According to DFT (r2SCAN), Al-terminated θ-CuAl₂(001)/O-terminated α-quartz SiO₂(0001) coincidence interface with Ni on the Cu site (minimum-energy site, areal solute density 1/1.08 nm⁻², commensurate 3:5 surface cells, θ = 15°, ε(SiO₂) = 3.5%, -0.4%) (remark: an idealized interface, with no sites tried inside the SiO2; the partner has distorted) has a shortest Ni-Al distance from the solute of 2.36 Å, a shortest Ni-Cu distance from the solute of 2.45 Å, a shortest Ni-O distance from the solute of 3.17 Å and a Voronoi volume of the Ni solute of 11.8 Å³.